AgLaSeSO8 (P3m1, no. 156) was studied in SCAN+rVV10, where its onset of strong absorption (10 per μm) equals 5.293 eV, its reflectance at 589 nm equals 8.437 %, its refractive index at 589 nm equals 1.819, its extinction coefficient at 589 nm equals 0.000, its refractive index at 193 nm equals 1.935 and its extinction coefficient at 193 nm equals 0.437.
The (11-20) surface of Sc2Zr3Zn2 (R3m) (9.5 Å film) was studied in r2SCAN+SOC, where its work function equals 3.70 eV.
Within MS-B86bl, K substituting for La in LaCo2BP (I4mm) (1 in 5) (remark: doubtful: it includes the strain energy of another functional's geometry) is found to have a substitution energy of 2.95 eV.
The H_O defect (2-fold site) in W2NaRb3O8 (P-3m1, no. 164) (1/16 substitution) was studied in r2SCAN, where its substitution energy equals 5.15 eV.
Within r2SCAN, the K_Th defect in C15 ThMg2 (1/8 substitution) is found to have a substitution energy of 1.29 eV.
The (11-20) surface of Fe7Co (P-6m2) (6.1 Å film) was studied in HSE06, where its net magnetic moment equals 2.77 μB/atom.
The As_S defect (site 3 of 5) in Cd3Mg3S5Te (Cm, no. 8) (1/15 substitution) was studied in M06-SX, where its calculated widest gap near the Fermi level equals 1.515 eV and its largest spin moment on one atom equals 0.305 μB.
Sn6SiO8 (F-43m, no. 216) was studied in HSE12, where its calculated widest gap near the Fermi level equals 2.482 eV and its calculated gap between filled and empty levels equals 2.482 eV.
ZnNaAsO4 (I-4, no. 82) was studied in PBEsol, where its elastic constant C33 equals 26.83 GPa, its elastic constant C44 equals 26.84 GPa, its Poisson's ratio (Hill average) equals 0.297, its longitudinal speed of sound in a polycrystal equals 3.753 km/s, its transverse speed of sound in a polycrystal equals 2.016 km/s and its elastic Debye temperature equals 275.6 K.
Within HSEsol, the (11-20) surface of InTeS2 (R-3m) (7.5 Å film) (remark: doubtful: it includes the strain energy of another functional's geometry) is found to have a surface energy of 0.34 J/m2.
Within HSE06, GaAu2Sb (110) (I-42d, no. 122) (6.4-Å-thick slab) is found to have a calculated band gap of 0.00 eV.
The Vac_N[0] defect (site 2 of 3) in Nb3Ta2C2N3 (P3m1, no. 156) (supercell size: 40 atoms, reference: pure elements) was studied in r2SCAN+SOC, where its formation energy equals 3.99 eV.
A freestanding sheet of MnTiSe4 (C2/m, no. 12) (1L) was studied in r2SCAN+rVV10, where its work function equals 5.47 eV.
Within RS-DDH, the Cd_B defect in NaBTiO4 (I-4, no. 82) (1/5 substitution) (remark: doubtful: the k-mesh, or the interpolation on it, may be too coarse) is found to have a calculated widest gap near the Fermi level of 5.857 eV and a calculated gap between filled and empty levels of 0.000 eV.
TaHfS2Se2 (C2/m, no. 12) was studied in HSE06+D3(BJ), where its density of states within about 0.4 eV of the Fermi level equals 0.282 states/eV per atom.
Within PBEsol, a (110) film of TiFe2Rh (about 8 Å thick, with Co for the outermost Fe) is found to have a net magnetic moment of 0.95 μB/atom.
A neutral Ga vacancy in Ga2Al3Sb5 (I-4m2) (30-atom cell, from the pure elements) was studied in PBEsol, where its formation energy equals 2.42 eV.
Within r2SCAN, the S_As defect in Cu3Fr3As2 (R-3m, no. 166) (1/8 substitution) (remark: doubtful) is found to have a substitution energy of -0.25 eV.
Within r2SCAN+D3(BJ)-ATM, the S_Br defect in InBa3Se4Br (Fmmm, no. 69) (1/4 substitution) is found to have a substitution energy of 2.51 eV.
The W_Ta defect in TaTiMg (P4/nmm, no. 129) (1/8 substitution) was studied in MS1 (remark: doubtful: it includes the strain energy of another functional's geometry), where its substitution energy equals -0.14 eV.
The In_Zn defect in Zn2Sr2Sb2O (P63/mmc, no. 194) (1/12 substitution) was studied in MS0 (remark: doubtful: it includes the strain energy of another functional's geometry), where its substitution energy equals 1.14 eV.
Within r2SCAN, GaIn2PAs2 (Pm, no. 6) is found to have a calculated band gap of 0.48 eV.
NiSbO2 (C2221, no. 20) was studied in TM, where its net magnetic moment equals 0.26 μB/atom.
Within sX-LDA, ZnSrBaP2 (100) (Cmc21, no. 36) (4.2-Å-thick slab) is found to have a calculated smallest direct gap of 1.190 eV.